Compound & Space group & Case & Theory & Formation enthalpy [eV] \\
\hline
WSeS & P$\bar{3}$m1 & neutral W vacancy, under tungsten-rich conditions & r²SCAN+rVV10 & 5.9 \\
SnCdCu$_{2}$Se$_{2}$S$_{2}$ & C2 & neutral Cu vacancy, under copper-rich conditions & DFT-r2SCAN & 0.5 \\
Zn$_{2}$SrAs$_{2}$ & P$\bar{3}$m1 & neutral Zn vacancy, under zinc-rich conditions & DFT-r2SCAN & 1.7 \\
Li$_{3}$Sb$_{17}$S$_{27}$ & P1 & neutral S vacancy, under sulfur-rich conditions & r²SCAN+rVV10 & 1.2 \\
Lu2CdSe4 & Fd-3m & neutral Cd vacancy, Cd-rich & r²SCAN+rVV10 & 3.4 \\
Nb$_{2}$TiC$_{2}$ & R$\bar{3}$m & neutral C vacancy, under carbon-rich conditions & DFT-r2SCAN & 2.5 \\
defect chalcopyrite Ga$_{2}$CdTe$_{4}$ & I$\bar{4}$ & neutral Te vacancy, under tellurium-rich conditions & r²SCAN+rVV10 & 2.4 \\
LiNbO3-type NiPbO$_{3}$ & - & neutral O vacancy, under oxygen-rich conditions & DFT-r2SCAN & 1.9 \\
chalcopyrite AgAlSe2 & I-42d & neutral Al vacancy, Al-rich & DFT-r2SCAN & 5.0 \\
CaNi$_{2}$FeP$_{3}$O$_{12}$ & Imma & neutral O vacancy, under oxygen-rich conditions & r²SCAN+U & 4.2 \\
Ga$_{2}$Pd$_{2}$Sr & P4/nmm & neutral Sr vacancy, under strontium-rich conditions & DFT-r2SCAN & 3.3 \\
Ba4AsBr5 & Immm & neutral Br vacancy, Br-rich & r²SCAN+rVV10 & 4.2 \\
GeAsSe & Pnna & neutral Ge vacancy, under germanium-rich conditions & r²SCAN+rVV10 & 1.6 \\
Ti$_{3}$N$_{2}$ & Immm & neutral N vacancy, under nitrogen-rich conditions & DFT-r2SCAN & 4.3 \\
Zn$_{2}$CdMg$_{2}$Se$_{5}$ & C2 & neutral Se vacancy, under selenium-rich conditions & r²SCAN+rVV10 & 3.6 \\
Sr$_{6}$CaSnB$_{6}$O$_{18}$ & R$\bar{3}$ & neutral O vacancy, under oxygen-rich conditions & DFT-r2SCAN & 5.1 \\
NaTi2SbO6 & P4mm & neutral O vacancy, O-rich & DFT-r2SCAN & 5.0 \\
MnMg$_{3}$O$_{4}$ & I4/mmm & neutral O vacancy, under oxygen-rich conditions & r²SCAN+U & 6.6 \\
ZrGe2O6 & C2/c & neutral O vacancy, O-rich & DFT-r2SCAN & 3.3 \\
AlNb$_{3}$C$_{2}$ & P6$_{3}$/mmc & neutral C vacancy, under carbon-rich conditions & DFT-r2SCAN & 1.5 \\
SnHgAg$_{2}$Te$_{4}$ & I$\bar{4}$2m & neutral Te vacancy, under tellurium-rich conditions & r²SCAN+rVV10 & 1.4 \\
GaAuMg$_{2}$ & Fm$\bar{3}$m & neutral Mg vacancy, under magnesium-rich conditions & DFT-r2SCAN & 0.2 \\
TiMoN2 & P63/mmc & neutral N vacancy, N-rich & DFT-r2SCAN & 3.1 \\
Ge$_{3}$TeSe$_{2}$ & P$\bar{3}$m1 & neutral Te vacancy, under tellurium-rich conditions & r²SCAN+rVV10 & 1.5 \\
Ca5Co3Si4O16 & P-1 & neutral O vacancy, O-rich & DFT-r2SCAN & 5.6 \\
Fe2IrGa & F-43m & neutral Fe vacancy, Fe-rich & DFT-r2SCAN & 0.1 \\
Th$_{4}$PrN$_{5}$ & I4/m & neutral N vacancy, under nitrogen-rich conditions & DFT-r2SCAN & 4.1 \\
Zr$_{3}$Ca$_{2}$O$_{8}$ & C2/m & neutral O vacancy, under oxygen-rich conditions & DFT-r2SCAN & 7.0 \\
ErTa2N4 & Cmcm & neutral N vacancy, N-rich & DFT-r2SCAN & 3.4 \\
ThNiBN & P4/nmm & neutral N vacancy, N-rich & DFT-r2SCAN & 3.6 \\
PdNbSi & Pnma & neutral Pd vacancy, under palladium-rich conditions & DFT-r2SCAN & 2.0 \\
Cd2SnO4 & Pbam & neutral Cd vacancy, Cd-rich & DFT-r2SCAN & 5.5 \\